Computed values

Calculations on an interstitial H atom near the interface of a Si4O5N2 layer on Si(001) (2.5 Å into the Si from interface 2, bonded to 2 Si at charge +1, bonded to 1 Si at charge -1) with HISS (remark: one site in one model; shallow levels aren't counted; its depth differs with its charge) yield a stable charge state at the Si VBM of 1 e and an equilibrium defect charge for the Fermi level at EC of Si of -1 e.
With DD-r²SCAN + one-dimensional multiphonon theory with HSE06 coupling, we obtain for Ca substituting for Si (CaSi) in 4H-silicon carbide (on the quasi-cubic site of Si, net spin 1 μB at charge -1 and 0 μB at charge -2) (remark: from an extrapolated curve; other routes probably dominate; depends on where the coupling is taken; such values missed their lab check badly, and real capture can be far faster) a direct nonradiative multiphonon hole capture cross section at T = 300 K, initial charge state -2 of 9.3e-20 cm².